DFT results

Calculations on an In atom (bonded to 5 O at 2.11 to 2.15 Å) in reduced-density amorphous InGaZnO4 (ρ = 5.53 g cm⁻³) (defect-free, melt-quenched sample 6) with LAK on r²SCAN geometries (remark: such values missed their lab check, which had only other elements; a learned potential made the glass) yield a ¹¹⁵In quadrupole coupling C_Q (eQV_zz/h) of 185 MHz.
With scalar-relativistic LDA, we obtain for an isolated neutral Ni–In atom pair (lowest state identified, atoms colliding head-on, vs. initial relative kinetic energy) (remark: not checked against measurements) a classical turning point at 1000 eV of 0.615 angstrom and a classical turning point at 3000 eV of 0.4444 angstrom.
With transition-state theory on RPBE//r²SCAN+rVV10, we obtain for the etch step *WF + *F → WF2(g) (the W is an adatom, and takes F from the terrace) on F-covered W(110) (0.9 F atoms per nm² on the terrace) (1.13 nm^2 surface supercell) (remark: not checked against measurements; the products lie above the transition state) a log10[k(25 °C)/s⁻¹] for crossing the barrier of 5.8, a log10[k(250 °C)/s⁻¹] for crossing the barrier of 8.8 and a log10[k(600 °C)/s⁻¹] for crossing the barrier of 10.3.
Calculations on gaseous ReS3⁺ (cation of: rhenium trisulfide) with ωB97M-V//ωB97X-D3(BJ) yield a ground-state spin multiplicity (2S + 1) of 1.
With r²SCAN-D4//ωB97X-D3(BJ), we obtain for the gas-phase dissociative electron attachment e⁻ + RuCpCl(CO) → RuCp(CO)⁻ + Cl (remark: not checked against measurements) a reaction threshold energy from thermochemistry at 0 K of 2.80 eV.
Calculations on an In atom (neighbours O at 2.03, 2.11, 2.21 and 2.62 Å; nearest metal Ga at 3.37 Å; 1.85 Å from the defect) with the most spin in its sphere at an O vacancy (charge +1; the missing O was bonded to 2 In and 1 Ga; nearest metals In at 1.8 Å, In at 2.1 Å, Ga at 2.3 Å, In at 3.0 Å and Ga at 3.4 Å) in non-crystalline In–Ga–Zn oxide with [In]:[Ga]:[Zn] = 3:2:1 with HSE06 on r²SCAN geometries (remark: a learned potential made the glass; it may ionize in a larger cell; this form is never the stable one in HSE06) yield a s-projected atomic spin population (PAW sphere) of 0.165 electrons, a p component of the local spin magnetization in the PAW sphere of 0.087 electrons and an atomic d spin population ρd within the PAW radius of 0.003 electrons.
Calculations on the gas-phase reaction MoO2(acac)2 → MoO2(acac) + acac (acac: acetylacetonate) with ωB97M-V//PBE0-D3(BJ) (remark: not checked against measurements) yield a ΔH_298K of reaction of 296.3 kJ mol⁻¹.
Calculations on the ligand transfer F* + BCl3 → Cl* + BFCl2, which hands Cl to a top Al atom (originally bonded to 3 O and 3 F; already with 2 Cl in place of as many F) on fluorinated α-Al2O3(0001) with 15.3 F/nm² (1.37 nm^2 surface supercell) with RPBE//r²SCAN+rVV10 (remark: not checked against measurements; a surface atom is also pulled from its site; the product has a lower form) yield an energy of reaction between the separated reactants and the separated products of -0.16 eV and an energy of the desorbed gaseous product relative to its adsorbed state of -0.19 eV.
With DFT-r2SCAN, we obtain for H in an interstitial site at the coherent twin boundary with (112) twin plane in cubic Mo (Im-3m, cubic) a Bader charge on H at the most stable fault site of -0.49 e, a shortest interatomic distance from H at its lowest-energy position in the fault of 1.952 angstrom, a Bader charge of H far from the fault of -0.56 e, a dNN(H) far from the fault of 1.834 angstrom and a V_rel (far from the fault) of 3.0 Å3.
Calculations on an O atom (bonded to 1 In, 1 Ga and 1 Zn at 1.85 to 2.10 Å) in non-crystalline In–Ga–Zn oxide with [In]:[Ga]:[Zn] = 5:1:3 (defect-free, melt-quenched sample 4) with r²SCAN with semicore states (remark: such values missed their lab check; a learned potential made the glass) yield a ¹⁷O quadrupolar coupling constant C_Q of 4.65 MHz.
Calculations on a substitutional P atom (PRu) in hexagonal Ru (P63/mmc, hexagonal) with RPBE + defect scattering theory yield an orientationally averaged specific residual resistivity (dilute limit) of 8.41 μΩ cm per at.%.
Calculations on the gas-phase reaction Ru(cyclo[CHCHCHCHN])(EtCp) + Si(OH)4 → Ru(cyclo[CHCHCHCHN])(OSi(OH)3) + EtCpH (second reactant: a molecular model of a silanol, in a model with no Si-H; surface modeled: silica; EtCpH: 1-ethylcyclopentadiene) with PW6B95-D3(BJ)//ωB97X-D3(BJ) (remark: not checked against measurements; the saddle lies below the separated products) yield an activation enthalpy at 298 K relative to the separated reactants on the singlet surface of 177.3 kJ mol⁻¹.
Calculations on wurtzite-phase AlN in which 4.17% of the anions are replaced by carbon and 4.17% by oxygen (Al48C2N44O2 periodic cell, no epitaxial constraint, relaxed lattice, free of domain walls) with r²SCAN+rVV10 (remark: this method missed its lab check) yield a piezoelectric modulus d33 of 5.7 pm/V, a piezoelectric modulus d31 of -2.3 pm/V, a piezoelectric modulus d15 of -2.5 pm/V and an effective thin-film piezoelectric constant d33,f, clamped in plane, along c of 4.36 pm/V.
Calculations on the Al–Cu complex (Al_Si–Cu_i) in quartz (SiO2) (P3221, trigonal) (charge +1, spin 1/2, about C1 symmetry, nucleus: O with 1 Si at 1.64 Å, 1 Al at 1.81 Å and 1 Cu at 1.99 Å, 1.99 Å from the atom with the most spin) with DFT-HSE06 yield a ¹⁷O isotropic hyperfine coupling constant of -44.7 MHz, an electron–nuclear dipolar coupling constant T for ¹⁷O (A∥ = A_iso + 2T) of -14.3 MHz, a ¹⁷O NQCC of 4.67 MHz, an asymmetry parameter of the electric-field-gradient (EFG) tensor of 0.54, a local spin population from Voronoi analysis of 0.077 electrons and a s-projected spin magnetization within the atom's PAW sphere of 0.006 electrons.
Calculations on Ru-site Al in the Σ5 (210)/[001] symmetric tilt GB of RuAl with the CsCl structure (2.51 at/nm² of solute) with PBEsol + Landauer transport (remark: the same calculation in r2SCAN missed its lab check on pure metals' clean boundaries; may not be converged) yield an increase in resistance-area product over the clean boundary of 0.58 fΩ m², a RA of 2.28 fΩ m², a mean electron reflectivity of 75.3 % and an area-normalized Landauer conductance of 0.3307 ×10¹⁵ S/m².
With optB88-vdW//rev-vdW-DF2, we obtain for the surface reaction Co(CO)(NO)_ads → Co(CO)_ads + NO_ads at the Co/Si-terminated (100) surface of CoSi (remark: the same calculation in rev-vdW-DF2 missed its lab check; an earlier saddle may be higher) a forward barrier Ea,fwd, referenced to the adsorbed reactant of 0.75 eV.
Calculations on the gas-phase reaction SeHBr → Se + HBr with transition-state theory on ωB97M(2)//PBE0-D3(BJ) (remark: not checked against measurements; the products need a change of spin) yield a lg(k∞/s⁻¹) at T = 200 °C of -10.6, a lg(k∞/s⁻¹) at T = 300 °C of -6.4 and a lg(k∞/s⁻¹) at T = 400 °C of -3.4.
Calculations on interstitial Ru (Ru_i) in ZB GaAs (minimum-energy configuration at every charge state) with DD-r²SCAN yield an Ω_rel for q = +1 with EF at the valence-band maximum of 7.5 Å3, a V_rel (q = +1, EF = CBM) of 25.8 Å3, a min. slope of formation energy vs. (001) biaxial tensile strain across orientational variants of the defect, q = +1, EF = VBM of -76 meV/%, a biaxial strain coefficient of the defect formation energy ((001) plane, tensile positive), highest value over all orientations, charge state +1, Fermi energy at the valence-band edge of 32 meV/%, a strain derivative of the defect formation energy for uniaxial stress along [110] (tensile strain positive), charge state +1, EF at the VBM, minimum over defect orientations of -38 meV/% and a strain coefficient of the formation energy (tension positive) for uniaxial loading along [110] with free lateral relaxation, most positive over orientations, charge +1, Fermi level at EV of 16 meV/%.
With PBEsol on HSE06 geometries, we obtain for the H–N complex (H_i–N_i) in monoclinic HfO2 (P21/c, monoclinic) (charge +1, spin 1/2, about C1 symmetry, nucleus: N with 1 H at 1.05 Å, 1 O at 1.35 Å and 4 Hf at 2.18 to 2.83 Å, part of the defect and with the most spin) (remark: this charge is never the stable one; the sign means little, as η is near 1) a CQ(¹⁴N) of -4.32 MHz.
With ωB97M-V/C-PCM//B3LYP-D4, we obtain for Si-Ge bond oxidation in SiGe (modeled as a SiH2(OH)-GeH3 cluster) by peracetic acid (PAA) in aqueous solution (with 3 extra explicit solvent waters and 1 molar etchant, an alternative (concerted oxidation) to the lowest-lying pathway found) (remark: this method missed its lab check; ωB97M-V's barriers for Ge and SiGe are far above those from measured etch rates) a maximum Gibbs energy rise from the reactants or any minimum to a later transition state at 25 °C of 108.3 kJ mol⁻¹.
With DFT-r2SCAN, we obtain for the tetragonal P42/nmc phase of Hf0.25Zr0.75O2 with 6.25% of the O sublattice left vacant without charge compensation (fully relaxed, single Zr24Hf8O60 SQS) (remark: the same calculation in r2SCAN+rVV10 missed its lab check) an average low-frequency dielectric constant at constant strain of 60.0, a lowest principal static κ at fixed strain of 19.3, a middle eigenvalue of the static dielectric tensor at fixed strain of 76.1 and a maximum principal value of the clamped static dielectric tensor (constant strain) of 84.5.
Calculations on the wet-etch step in which HF and H3O⁺ in water jointly break the Si-N bond of the SiBN cluster model Si(OH)3-NHBH2 (associative mechanism, 3 additional explicit waters, preformed etchant complex at 1 mol/L) with r²SCAN-D4/SMD//B3LYP-D4 (remark: this method missed its lab check) yield a ΔG of the reactant complex vs. separated reactants (25 °C) of 22.2 kJ mol⁻¹, a ΔG(separated reactants → TS1) for Si-F formation with 3 H transfers at 25 °C of 57.6 kJ mol⁻¹, a Gibbs free energy of the first intermediate (adduct) relative to the separated reactants at 25 °C of 18.9 kJ mol⁻¹, a free energy of the second transition state (2 hydrogen transfers) with respect to the isolated reactants at 25 °C of 56.8 kJ mol⁻¹, a ΔG(IM2) relative to isolated reactants (adduct, T = 25 °C) of 55.8 kJ mol⁻¹ and a relative free energy ΔG of the adduct INT3 at 25 °C with the separated reactants as reference of 22.9 kJ mol⁻¹.
Calculations on the dissociative attachment process e + TiHCl → H⁻ + TiCl in the gas phase with CCSD(T)//ωB97X-D3(BJ) (remark: not checked against measurements) yield a reaction threshold energy from thermochemistry at 0 K of 2.16 eV.
With transition-state theory on r²SCAN+rVV10, we obtain for the etch step (*Si)2SiCl2 + HCl(g) → (*Si)SiCl3 + *SiH (HCl breaking the Si-Si back bond; once the site has reacted with 1 HCl) on (2×1)-reconstructed Si(100) carrying one H on every dimer atom (1.18 nm^2 surface supercell) (remark: this method missed its lab check on barriers; a higher saddle may lie on the way; a lower path may exist; other bonds change too) a log10 of the rate of passing over the activation barrier in s⁻¹ per available site, gas reactant at 1 Torr, 25 °C of -25.1, a log10 of the rate of passing over the activation barrier in s⁻¹ per available site, gas reactant at 1 Torr, 250 °C of -13.0, a log10 of the rate of passing over the activation barrier in s⁻¹ per available site, gas reactant at 1 Torr, 600 °C of -6.4 and a log10 of the rate constant (s⁻¹) from the adsorbed state at 25 °C of -18.4.
With LAK on r²SCAN geometries, we obtain for an H atom (neighbours Ga at 1.61 Å (which has 3 O), In at 2.08 Å (5 O); nearest O at 2.65 and 2.67 Å) at an O vacancy holding one H (charge 0; as H on metal; the missing O was bonded to 2 In, 1 Ga and 1 Zn; nearest metals In at 1.9 Å, In at 2.0 Å, In at 2.6 Å, In at 2.8 Å and Ga at 3.4 Å) in non-crystalline In–Ga–Zn oxide with [In]:[Ga]:[Zn] = 2:3:1 (remark: a learned potential made the glass; this form is never the stable one in HSE06) a s-projected atomic spin population (PAW sphere) of 0.002 electrons.
With rev-vdW-DF2, we obtain for Ti(CH3NCH2)(N(CH3)2)2Cp adsorbed on N/Ti-terminated TiN(100) an adsorbate net charge from Bader charge analysis of -0.87 e, a Δφ on adsorption at 1.34 nm² per adsorbate of 0.31 eV and an ω_max of the adsorbate (harmonic) of 3122 cm^-1.
With DFT-r2SCAN, we obtain for Mg on the Ni site at the (110) twin boundary in MnP-type NiSi (1 solute atom per 0.68 nm²) (remark: not checked against measurements) a lowest segregation energy, referenced to a substitutional site in bulk NiSi (negative values favour segregation) of -0.86 eV.
Calculations on the reaction Ti(CH3)2Cp2* → Ti(CH2)(CH3)Cp2* + H* on Si-terminated C54-TiSi2(111) with harmonic transition-state theory on RPBE//rev-vdW-DF2 (remark: the reactant is unbound in this method, so this means little) yield a log10 kf(200 °C) in s⁻¹ of 4.3, a log10 kf(300 °C) in s⁻¹ of 5.7 and a log10 kf(400 °C) in s⁻¹ of 6.6.
Calculations on P substituting for O (PO) in wurtzite BeO (P63mc, hexagonal) (q = -1) with DFT-r2SCAN yield a distance of the phosphorus atom from its nominal lattice position of 0.00 angstrom.
Calculations on Si substituting for Ti (SiTi) in rutile TiO2 with DD-RSH-CAM (remark: a charge may not be stable) yield a ZPL position for electron capture by a center of charge +1 of 3.00 eV, a relaxation energy for electron capture in charge state +1 of 1.49 eV, an average vibrational quantum for electron capture by a centre of charge +1 of 63 meV, a Huang–Rhys factor (lower bound) for electron capture in the +1 charge state of 23.7, a classical barrier for nonradiative electron capture in the +1 charge state of 0.38 eV and a luminescence peak if a centre of charge +1 captures an electron radiatively of 1.51 eV.
Calculations on CH2CC* + O* -> CHCC* + OH* on Rh (211) with rev-vdW-DF2 yield a C-H bond length in the transition state (breaking bond) of 1.39 angstrom, a H-O bond length in the transition state (forming bond) of 1.24 angstrom, a rigid-slab imaginary frequency at the first-order saddle point, given as a positive number of 1475 cm^-1, a Bader charge on the adsorbate in the transition state (net) of -1.15 e and an E_ZPE(TS) − E_ZPE(IS) of -0.18 eV.
Calculations on HF attack on a Si(OSiH3)F2-OSiH3 cluster representing SiO2 with Si–O bond rupture in aqueous medium (4 additional explicit water molecules, 1 M etchant, associative mechanism) with ωB97M-V/SMD//B3LYP-D4 (remark: this method missed its lab check; in ωB97M-V/SMD it lies below a neighboring minimum, so is no barrier from that side) yield a G_rel of the 3rd TS (H transfer, T = 25 °C, zero at separated reactants) of 32.6 kJ mol⁻¹.